DFT results

PBEsol at r²SCAN's lattice gives P$_{\mathrm{i}}$ in gallium phosphide (GaP) (charge state +1, Cs symmetry) (remark: further local modes may be missing) an average distance between the defect P atom and 2 neighboring P atoms (64-site supercell, single k-point) of 2.206 Å.